First-principles data

CaV2O6 [C2/m]
functional: r2SCAN
volumetric mass density: 3.10 g/cm^3
energy relative to competing phases: -12 meV atom⁻¹
atomization energy per atom: 5.98 eV atom⁻¹